Simulation summary

SOGGA11 gives monoclinic Ca4Rh2NiPdZn2 in #8 an atomic volume of 21.9 A^3/atom.
PBEsol predicts that tetragonal Co6CuRuAl4 in #107 has an E_f of -0.24 eV per atom.